[ωB97M(2) with measured sublimation enthalpies] reaction Ru(PhEt)(chd)(g) + 8 NH3(g) → Ru(s) + C6H6(g) + 8 HCN(g) + 14 H2(g), PhEt: ethylbenzene, chd: 1,3-cyclohexadiene (remark: the same calculation in ωB97M-V missed its lab check): reaction enthalpy at 298 K = 14.46 eV
[ωB97M-V with measured sublimation enthalpies] reaction 3 MoO2Cl2(g) + 4 CO(g) → Mo(s) + 2 MoOCl3(g) + 4 CO2(g) (remark: this method missed its lab check): reaction enthalpy at 298 K = -3.44 eV
[ωB97M-V with measured sublimation enthalpies] the reaction Rh(C2H4)2(acac)(g) + 9 O2(g) → Rh(s) + 9 CO2(g) + 11/2 H2(g) + 2 H2O(g), acac: acetylacetonate (remark: this method missed its lab check): reaction enthalpy at 298 K = -38.32 eV
[ωB97M-V with measured sublimation enthalpies and rev-vdW-DF2's formation energy of the solid] the reaction WCl5(g) + 9 SiH3Cl(g) → WSi2(s) + 7 SiCl2(g) + 27/2 H2(g) (remark: this method missed its lab check): reaction enthalpy at 298 K = 4.31 eV
[ωB97M-V with measured sublimation enthalpies and rev-vdW-DF2's formation energy of the solid] the reaction Ti(C6H6)2(g) + 2/3 Si3H8(g) → TiSi2(s) + 2 C6H6(g) + 8/3 H2(g) (remark: this method missed its lab check): reaction enthalpy at 298 K = -3.03 eV
[ωB97M-V with measured sublimation enthalpies] the reaction IrH(CO)4(g) → Ir(s) + 4 CO(g) + 1/2 H2(g) (remark: this method missed its lab check): reaction enthalpy at 298 K = 1.50 eV
[ωB97M-V with measured sublimation enthalpies and rev-vdW-DF2's formation energy of the solid] reaction NiCp(NO)(g) + 2 SiH3CH3(g) → NiSi2(s) + CpH(g) + HCHO(g) + 3/2 H2(g) + CH3(g) + NH3(g) (remark: this method missed its lab check): reaction enthalpy at 298 K = -1.78 eV
[ωB97M-V with measured sublimation enthalpies and rev-vdW-DF2's formation energy of the solid] reaction 13/3 [Al(CH3)2Cl]2(g) + TiI4(g) → Al3Ti(s) + 13/3 Al(CH3)Cl2(g) + 4/3 AlI3(g) + 13 CH3(g) (remark: this method missed its lab check): reaction enthalpy at 298 K = 27.34 eV